First-principles data

When CoFe (space group Pm-3m) is calculated with WC (remark: doubtful), the mean Fermi velocity ⟨vF⟩ is 3.534 10⁵ m/s.

When ZrSi5C3Ge3 (space group P3m1) is calculated with PET-MAD-S 1.6 (machine-learned potential), the lowest zone-centre optic mode frequency (negative when imaginary) is -49.65 cm^-1.